First-principles data

When the copper Σ11(332) boundary hosting oxygen in interstitial void no. 1 is calculated with LDA (CP2K, on a learned potential's structure), the specific grain boundary resistance is 0.475 fΩ m².

When a Σ5(210) GB in Cu with interstitial S at site 1 is calculated with LDA (CP2K, on a learned potential's structure, grid ry: 600, mesh ang: 28, transmission mesh ang: 130), the specific grain boundary resistance is 0.75 fΩ m².

When a Σ5(310) GB in Cu with interstitial C at site 3 is calculated with r²SCAN (CP2K, on a learned potential's structure, mesh ang: 28, transmission mesh ang: 130), the specific grain boundary resistance is 0.627 fΩ m².

When a (11-23) GB in Ru with C inserted in interstice 2 is calculated with r²SCAN (CP2K, on a learned potential's structure, mesh ang: 28, transmission mesh ang: 130), the specific grain boundary resistance is 0.543 fΩ m².